First-principles data

D022 VAl3 [I4/mmm], (100) surface, 3.7 Å film by r2SCAN → density of states within about 0.2 eV of the Fermi level 0.583 states/eV per atom, spin polarisation near the Fermi level -3.25 %, largest spin moment on one atom 1.802 μB